DFT results

[HSE06] ScCaSe2 [P4/nmm], C_i^{0}, 32-atom cell, chemical potentials of the pure elements (remark: doubtful: it includes the strain energy of another functional's geometry): ΔE_f = 1.8 eV
[r2SCAN] Y2Cu3Si [Fmmm], neutral Si vacancy, 36-atom cell, from the pure elements: ΔE_f = 2.4 eV
[MACE-MPA-0 (machine-learned potential)] Zn4Cd3O7 [Cm], V_O^{0} (site 4 of 7), 28-atom cell, chemical potentials of the pure elements: ΔE_f = 3.3 eV
[r2SCAN+SOC] ordered Cs0.5Rb0.5LiSe [P4mm], V_Se^{0} (site 1 of 2), 48-atom cell, chemical potentials of the pure elements (remark: doubtful: it includes the strain energy of another functional's geometry): ΔE_f = 5.0 eV
[SevenNet-l3i5 (machine-learned potential)] AuCs4Br3 [Cmmm], Br_Au^{0}, 32-atom cell, chemical potentials of the pure elements: ΔE_f = -3.2 eV
[PBEsol] In8P6AsSb [Pm], neutral P vacancy (site 6 of 6), 32-atom cell, from the pure elements: ΔE_f = 2.2 eV
[LDA] VMo3Te8 [P-6m2], Vac_Mo^{0} (site 1 of 2), 36-atom cell, chemical potentials of the pure elements (remark: doubtful: it includes the strain energy of another functional's geometry): ΔE_f = 3.5 eV
[PBEsol] AlVZnO4 [Imma], neutral vanadium-on-Zn antisite defect, 28-atom cell, chemical potentials of the pure elements: ΔE_f = 0.1 eV
[rVV10] Pb8Se3Te5 [P-4m2], neutral Te interstitial, 32-atom cell, from the pure elements (remark: doubtful: it includes the strain energy of another functional's geometry): ΔE_f = 2.3 eV
[r2SCAN] Zr3InC [C2/m], neutral Zr vacancy (15-fold site), 30-atom cell, from the pure elements: ΔE_f = 4.5 eV
[HSE06] Ga2CuSc2 [P4/mbm], V_Sc^{0}, 30-atom cell, chemical potentials of the pure elements (remark: doubtful: it includes the strain energy of another functional's geometry): ΔE_f = 3.3 eV
[rMS-RPBEl] V5TiSb2 [P-4m2], Ti_V^{0} (site 1 of 2), 32-atom cell, chemical potentials of the pure elements (remark: doubtful: it includes the strain energy of another functional's geometry): ΔE_f = 0.0 eV